1. tungsten aluminum carbide (W$_{8}$AlC$_{3}$) in P422, No. 89: HSE06 hybrid DFT bulk modulus B$_{0}$ 323 GPa
2. MgScCuSn in F-43m: PET-OMAD-S (machine-learned potential) bulk modulus B$_{0}$ 71 GPa
3. Ag2Sc2SSe3 in C2: SG4 bulk modulus B$_{0}$ 26 GPa
4. lanthanum copper silicide (La$_{2}$CuSi) in Pmmm, No. 47: MACE-MPA-0 (machine-learned potential) (remark: doubtful: it relaxed to a cell whose proportions differ from the given one's by over 8%) bulk modulus B$_{0}$ 47 GPa
5. YCuAg3Zn2 in Fmm2: PET-OMat-S (machine-learned potential) bulk modulus B$_{0}$ 88 GPa
6. lanthanum indium selenide (LaInSe$_{2}$) in Pmn2$_{1}$, No. 31: DFT (PBEsol) bulk modulus B$_{0}$ 58 GPa
7. MoTaSSe$_{3}$ in P3m1, No. 156: rVV10 bulk modulus B$_{0}$ 50 GPa
8. Sr-Mg-Cu compound SrMg$_{2}$Cu in R3m, No. 160: DFT (PBEsol) bulk modulus B$_{0}$ 30 GPa